DFT results

## Pt2 S8 Se2 Sn3 in P3m1
PET-OMat-S+D3(BJ) (machine-learned potential) results
G_VRH: 26.75 GPa
E_VRH: 66.57 GPa
elastic constant C11: 147.4 GPa
elastic constant C12: 44.27 GPa
elastic constant C13: 24.48 GPa
elastic constant C33: 30.34 GPa